DFT results

According to LDA, TeO3 (R-3c) (-1.6% biaxial strain in the (10-10) plane) has an energy difference ΔE with respect to the unstrained lattice of 5.658 meV per atom and an average in-plane stress (tensile positive) of -4.630 GPa. At the r2SCAN level, InAl₃PAsSb₂ (No. 8) shows an E_form of -0.4 eV atom⁻¹. According to N12, Sr₂SH₂ (No. 139) (on the lattice of Ba2SH2) has a calculated direct band gap of 2.269 eV. According to LDA, rhombohedral Ni₃S₂ has a density of electronic states g(E) within roughly 0.2 eV on either side of the Fermi level of 0.356 states/eV per atom. According to PBEsol, HgZnS2 (Pna21) (+2% biaxial strain in the (001) plane) has a volume of 23 Å3/atom. At the TM level, KLiSO₄ (No. 82) shows a calculated direct band gap of 5.337 eV. According to PBEsol, AlAgCa₂Te₄ (No. 121) has a lowest ω_opt(Γ) (< 0 if imaginary) of 26.74 cm⁻¹, an average high-frequency dielectric constant of 6.237 and a mean long-wavelength refractive index of 2.497. At the SevenNet-l3i5 (machine-learned potential) level, WMoRu (P4/nmm) shows a modulus of rigidity (Hill average) of 72.37 GPa, an E_Hill of 199.3 GPa, a c11 of 318.6 GPa, a c12 of 259.7 GPa, a c13 of 239.2 GPa and a c33 of 314.9 GPa. At the r2SCAN level, Ba₄P₂O (No. 64) (-0.5% biaxial strain in the (001) plane) shows a maximum first-shell bond length around oxygen of 2.959 Å and an out-of-plane strain ε⊥ for the (001) orientation of 0.472 %. According to DD-PBE0+SOC, Sc₂B₂O₄SeS (No. 8) has a calculated direct band gap of 3.525 eV. According to r2SCAN, Zn₂Hg₂MgS₅ (No. 119) has a mh* (harmonic average over directions) of 0.420 m0. At the r2SCAN level, RhCu7 (P4/mmm) shows a density of electronic states g(E) within roughly 0.2 eV on either side of the Fermi level of 0.412 states/eV per atom.